Within r²SCAN+U, monoclinic NH4NiGa2(PO4)3·2H2O (space group C2/c, #15) is found to have a quadrupole coupling size (Ni) of 1.92 MHz, a highest NQR line (Ni) of 1.04 MHz, a field gradient Vzz (Ga) of -1.93 ×10²¹ V/m², a field gradient's asymmetry (Ga) of 0.66, a quadrupole coupling size (Ga) of 7.99 MHz and a highest NQR line (Ga) of 4.28 MHz.

Within r2SCAN, TiTaCAs (space group P-3m1) is found to have a quadrupole coupling size (Ta) of 182 MHz, a highest NQR line (Ta) of 39.0 MHz, a field gradient Vzz (As) of -4.60 ×10²¹ V/m², a field gradient's asymmetry (As) of 0.00, a quadrupole coupling size (As) of 34.6 MHz and a highest NQR line (As) of 17.3 MHz.